{"formula": "a-SiO2 with 4.1 Si-CH3 groups/nm²", "case": "etch step (*O)3Si(CH3) + HF(g) + NH3(g) → (*O)2SiF(CH3) + *OH + NH3(g) (HF breaking the Si-O back bond, with NH3 as the proton's relay), reacting Si initially has nearest neighbors O at 1.61, 1.64 and 1.66 Å and C at 1.84 Å and loses its bond to the one at 1.66 Å, 1.45 nm² cell", "xc": "HSE06-D3(BJ)//r2SCAN+rVV10", "remark": "may include the release of crowding strain; one patch of a glass that a learned potential made; one site of one small amorphous model", "calculated HOMO–LUMO gap of the thin slab after the step (including surface states, any gaseous product removed) [eV]": 6.69, "highest occupied energy level of the slab relative to vacuum after the reaction step and removal of any gaseous product [eV]": -7.77, "lowest unoccupied energy level of the slab relative to vacuum after the reaction step and removal of any gaseous product [eV]": -1.08}